Calculated properties

triclinic W6Mo (#2) by r²SCAN -> electronic density of states near the Fermi level (within about 0.4 eV) 0.456 states/eV per atom
trigonal InGa2As3 (#156), (11-20) surface plane, thickness t = 6.3 Å by SevenNet-l3i5 (machine-learned potential) -> surface energy σ 0.5 J m⁻²
rhombohedral Ga2NAs (#160) by PET-MAD-S 1.6 (machine-learned potential) -> enthalpy of formation -0.2 eV per atom
triclinic ordered ZrSn0.5Si0.5O4 (#2) by rigid-ion Morse (force field) -> incompressibility 252 GPa